Simulation summary

| crystal | space group | method | net spin moment [μ_B/atom] |
|---|---|---|---|
| VInO2 | R-3m | WC | 0.43 |
| CuZn2As2O8 | P-1 | HSE06 hybrid DFT | 0.08 |